Computed values

Formula	Space group	Method	Result
Ti2MoHfS8	P3m1, no. 156	rVV10	min. optical phonon freq. at Γ (imag. as negative) 22.51 cm⁻¹
In2Y2Se	C2/m, no. 12	hybrid DFT (HSE06)	density of states within about 0.4 eV of the Fermi energy 0.205 states/eV per atom